With vdW-DF-cx, we obtain for CsCl-type SnSb a ΔH_f of 0.05 eV atom⁻¹. Calculations on Cd5S3Se2 (space group R3m) with DFT-PBEsol yield a hole effective mass (harmonic mean over directions) of 0.246 m0. Calculations on HgPbSSe (space group P3m1) with DFT (LDA) yield a theoretical direct gap E_g,dir of 0.349 eV. With DFT (LDA), we obtain for TiSi3Ge4 (space group No. 215) an average volume per atom of 21.8 Å^3/atom. With PBE+rVV10L, we obtain for Ge2HfN4 (space group P21/m) (remark: doubtful: it includes the strain energy of another functional's geometry) a ΔH_f of -0.55 eV atom⁻¹. Calculations on Rb2PbO3 (space group Cmc21) (-3% biaxial strain in the (001) plane) with DFT-PBE yield a strain energy per atom of 10.36 meV per atom and an average in-plane stress (tensile positive) of -2.640 GPa. Calculations on fluorite-type LaH2 with DFT-r2SCAN yield a lowest optical phonon frequency at Γ (imaginary shown as negative) of 803.6 cm^-1. With DFT-PBE, we obtain for CdSnN2 (space group No. 115) a calculated density of 6.689 g/cm^3, an average nearest-neighbour interatomic distance of 2.148 Å, a unit-cell edge length a of 3.489 Å, a unit cell dimension c of 5.283 Å and a ⟨d⟩ from the Cd site to its 4 NNs of 2.277 Å. With DFT-r2SCAN, we obtain for AlBN2 (space group No. 115) (+2% biaxial strain in the (100) plane) (remark: doubtful) a hole effective mass (harmonic mean over directions) of 0.724 m0. With DFT-PBE, we obtain for SnSiO4 (space group No. 51) (at 6 GPa) an average volume per atom of 21.4 Å^3/atom. Calculations on NbMoSe4 (space group No. 187) with PBE+D3(BJ) yield a unit-cell edge length a of 3.350 Å, a unit cell dimension c of 12.61 Å, a calculated density of 6.841 g/cm^3 and an average nearest-neighbour interatomic distance of 2.561 Å. Calculations on GeZrTi2O8 (space group I-4m2) (on the lattice of HfZrTi2O8) with DFT-PBEsol yield a hole effective mass (harmonic mean over directions) of 2.102 m0. With vdW-DF, we obtain for t-ZrO2 (+3.6% biaxial strain in the (001) plane) a strain energy per atom of 45.42 meV per atom and an average in-plane stress (tensile positive) of 15.94 GPa. Calculations on CuAl2 (space group No. 139) with DFT-PBEsol yield a DOS within ~0.2 eV of E_F of 0.383 states/eV per atom. Calculations on BaSrHf2O6 (space group No. 44) with DFT (LDA) yield a theoretical direct gap E_g,dir of 3.855 eV. Calculations on NbMo2ReS8 (space group No. 187) (-1.5% biaxial strain in the (0001) plane) with PBE+D3(BJ) yield a lattice strain Δd/d_0 of the (0001) planes of 0.540 %. Calculations on PtCoSi (space group Pm) (on the lattice of PtPdSi) with DFT-PBEsol yield a DOS within ~0.2 eV of E_F of 0.779 states/eV per atom, a spin polarization around the Fermi energy of -64.11 % and a largest local spin magnetic moment μ_spin of 1.329 Bohr magnetons. Calculations on InGaPAs (space group R3m) with PET-OMat-S (machine-learned potential) yield an average volume per atom of 25.2 Å^3/atom. Calculations on Mg3Zn5Te8 (space group No. 6) with PET-MAD-S 1.6 (machine-learned potential) yield a lowest optical phonon frequency at Γ (imaginary shown as negative) of 26.26 cm^-1. With HSE06@PBE, we obtain for an atomically thin sheet of Bi2Te3 (+1% biaxial strain in its plane) an ionization energy of 5.75 eV. Calculations on spinel CdIn2O4 (space group No. 227) (+0.5% uniaxial strain along [110]) with WC yield a strain energy per atom of 0.067 meV per atom and a longitudinal stress in uniaxial tension (+) or compression (−) of 0.612 GPa. Calculations on BaSrOS (space group No. 123) with DFT (LDA) yield a ΔH_f of -2.38 eV atom⁻¹. Calculations on NiSc2O4 (space group I4/mmm) with DFT-PBEsol (remark: doubtful) yield a ΔH_f of -2.40 eV atom⁻¹. With PBE0@PBE, we obtain for BaPbHf2O6 (space group No. 123) a theoretical VBM–CBM gap of 5.71 eV.